First-principles data

HgZn2S3 [Fdd2] | r2SCAN | elastic constant (C44) 38.2 GPa | elastic constant (C55) 38.4 GPa | elastic constant (C66) 16.3 GPa